Calculated properties

[r²SCAN ΔSCF on r²SCAN+rVV10 geometries] clean c-TaN(100) with a distorted structure, surface Ta atom (bonded to 5 N, and to Cl and Ti of the adsorbate; 0.5 Å below the adsorbate-free surface's top heavy atom; one of 2 alike) beside intact adsorbed TiCl4, 0.65 nm⁻² coverage (remark: its lab check passed, but had no case like this; the thin slab distorts; the surface is metastable, as it has a lower form; the slab is probably too thin, so it may be 0.4 eV off): Ta 4f7/2 binding energy shift relative to the substrate peak = -0.15 eV, initial-state contribution to the substrate-referenced tantalum 4f7/2 binding-energy shift = -0.27 eV, Ta 4f7/2 core-level shift from the substrate line (final-state part only) = 0.12 eV